DFT results

Crystal; Symmetry; System; Theory; Result
Hf₂Ge; I4/mcm, tetragonal; -; r²SCAN; "root-mean-square displacement of hafnium along the c axis at 298 K 0.062 Å; rms thermal displacement of Hf atoms normal to the c axis at 298 K 0.059 Å; root-mean-square displacement of germanium along the c axis at 298 K 0.059 Å; rms thermal displacement of Ge atoms normal to the c axis at 298 K 0.063 Å"
C2H7N4NaO2; Pnma; -; HSE06; "ε∞ 2.38; refractive index 1.54; linear birefringence 0.140; reflectivity below the band gap 0.046; electronic part of the polarisability (αel) 10.4 Å³ per formula unit"
BiMnInO₆; P-31c, trigonal; -; r²SCAN+U; "averaged Bi self-IFC 472 N/m; averaged Mn self-IFC 449 N/m; averaged In self-IFC 194 N/m; averaged O self-IFC 208 N/m"
LuSBr; Pmmn; at 300 K; r²SCAN+rVV10; "v_median of heat carriers along the axis of smallest κ 0.72 km/s; median phonon lifetime (heat-carrying modes, minimum-κ direction) 20 ps"